- Ga$_3$NAs$_2$ [#119], +1.6% biaxial strain in the (001) plane: LDA elastic strain energy 4.183 meV atom⁻¹, mean in-plane stress (negative in compression) 2.325 GPa
- WCoNi$_2$Si$_5$ [#44]: PBEsol formation energy -0.34 eV atom⁻¹
- Pd$_3$Ni$_3$Ag$_2$AuIn$_6$ [#146]: PBEsol volume 17.7 Å³ per atom
- As$_2$Sb$_2$S$_3$Te$_3$ [#10]: BEEF-vdW formation energy -0.03 eV atom⁻¹
- K$_3$Rb$_3$H$_4$F$_2$ [#5]: r2SCAN CBM effective mass 0.65 mₑ
- Mn$_2$Ge [#194], -3% uniaxial strain along [0001]: PBEsol lattice constant a 4.125 Å, lattice parameter c 4.837 Å, crystal density 8.505 g cm⁻³, average nearest-neighbour interatomic distance 2.394 Å, minimum first-shell coordination distance d$_{min}$ of Ge 2.381 Å, longest Ge–X distance (X = first-shell neighbor) 2.671 Å
- Y2Sb [P4/nmm]: PET-MAD-S 1.6 (machine-learned potential) volume 28.5 Å³ per atom
- Nb$_3$Si$_2$ [#127], -2% biaxial strain in the (110) plane: PBEsol electronic DOS in a window of about ±0.2 eV centered on the Fermi energy 0.706 states/eV per atom, elastic strain energy 16.60 meV atom⁻¹, mean in-plane stress (negative in compression) -8.324 GPa
- ScCdIn2 [P4/mmm], on the lattice of ScZnIn2: r2SCAN average nearest-neighbour interatomic distance 3.054 Å, average distance from the Cd site to its 12 nearest neighbors 3.063 Å
- Pb$_4$Rh$_2$Au$_2$CN [#139]: PBEsol volume 20.2 Å³ per atom
- β-Zn$_2$P$_2$O$_7$: HSE06 (remark: doubtful: it includes the strain energy of another functional's geometry) formation energy -2.15 eV atom⁻¹; vs experimental value: Zn2P2O7 (C2/c): formation enthalpy -600 kcal/mol (single crystal, 298.15 K)
- Pd2Pt6In [Imm2]: r2SCAN formation energy -0.23 eV atom⁻¹
- Cs$_4$HfO$_4$ [#12]: N12 (remark: doubtful) directional harmonic mean hole mass ⟨1/m$_h$*⟩⁻¹ 4.995 mₑ
- Te$_3$As$_4$ [#166], +2.4% biaxial strain in the (0001) plane: rev-vdW-DF2 theoretical energy gap 0.00 eV
- Hf$_2$TaTe$_6$ [#12]: r2SCAN+D3(BJ)-ATM volume 30.4 Å³ per atom
- CH$_7$F$_5$N$_6$O$_2$S [#2], at 3 GPa: rVV10 minimum optical phonon frequency ω$_{min}$ at the Γ point (imaginary modes negative) 53.18 cm^-1